r²SCAN+rVV10 gives platinum ditelluride (0001) deposited on PtTe(0001) an interface separation energy of 0.642 J/m2, a shortest interatomic distance across the interface of 3.51 Å and a contact potential across the interface of -0.337 eV. r²SCAN+rVV10 gives C2/m Pt3Si(11-1) on P21/c MoO2(10-1), fit 3 an interface separation energy of 2.03 J/m2, a shortest interatomic distance across the interface of 1.65 Å and a contact potential across the interface of 0.560 eV. r²SCAN+rVV10 gives titanium aluminide (110) deposited on MgBe2N2(10-11) (remark: this method failed a lab check: work of separation) an interface separation energy of 1.41 J/m2. r²SCAN+rVV10 gives P42/mnm MgF2(110) on Imma Zn2SnO4(100) [spinel (110)], fit 2 an interface separation energy of 0.951 J/m2, a shortest interatomic distance across the interface of 2.01 Å and an interface dipole of 0.254 eV. r²SCAN+rVV10 predicts that InGaSb2(100) [zincblende (110)] deposited on RbLaS2(10-14) has an interface separation energy of 0.422 J/m2, a shortest interatomic distance across the interface of 2.64 Å and an interface dipole of 1.30 eV. r²SCAN+rVV10 gives copper aluminum disulfide (101) deposited on Cs2HgO2(110) an interface separation energy of 0.716 J/m2, a shortest interatomic distance across the interface of 1.72 Å and an interface dipole of 1.78 eV. r²SCAN+rVV10 gives cobalt monosilicide (100) deposited on dimolybdenum nitride (001) an interface separation energy of 3.72 J/m2, a shortest interatomic distance across the interface of 2.01 Å and a contact potential across the interface of 0.853 eV. r²SCAN+rVV10 gives P-6m2 WC(10-10) on Fm-3m TaC(100) an interface separation energy of 2.45 J/m2, a shortest interatomic distance across the interface of 1.57 Å and a contact potential across the interface of 1.86 eV. r²SCAN+rVV10 gives gallium phosphate (0001) deposited on potassium hexafluorosilicate (111) an interface separation energy of 0.360 J/m2, a shortest interatomic distance across the interface of 1.76 Å and an interface dipole of 1.46 eV. r²SCAN+rVV10 predicts that Nb3Si(100) deposited on barium telluride (100) (remark: this method failed a lab check: work of separation) has an interface separation energy of 1.46 J/m2. r²SCAN+rVV10 gives indium nitride (10-10) deposited on lanthanum yttrium oxide (110) an interface separation energy of 1.46 J/m2, a shortest interatomic distance across the interface of 2.16 Å and an interface dipole of 2.56 eV. r²SCAN+rVV10 gives bismuth oxyselenide (112) deposited on calcium orthogermanate (100) an interface separation energy of 1.36 J/m2, a shortest interatomic distance across the interface of 2.29 Å and an interface dipole of 1.58 eV.